First-principles data

Crystal & System & Functional & Remark & Result \\
\hline
adsorbate-free W(110) & N atom (in H3N2; bonded to H and N, and to 2 W of the surface) of the adsorbed product of the step N2H4 → NHNH2* + H* (N2H4 dissociates at a bond to H), at a coverage of 0.88/nm² & RPBE ΔSCF on r2SCAN+rVV10 geometries & its lab check passed, but had no case like this; the product may have lower forms & N 1s binding energy (referenced to the Fermi level, calibrated to one measured line) 399.55 eV \\
single Ru atom adsorbed at the B step edge (triangular microfacet) of Pd(111) & - & transition-state theory on r2SCAN+rVV10 with PBEsol's prefactor & this method missed its lab check on barriers; the adatom is metastable, as it's lower once it enters or rearranges the surface; the slab's magnetism may be an artefact; the prefactor is assumed, and may be tenfold off; only a scale, as the barrier is under 3 kT & push-out rate per path for descending the step at 25 °C 1.9e+12 s⁻¹; push-out rate per path for descending the step at 100 °C 2e+12 s⁻¹; push-out rate per path for descending the step at 250 °C 2.1e+12 s⁻¹; push-out rate per path for descending the step at 400 °C 2.2e+12 s⁻¹ \\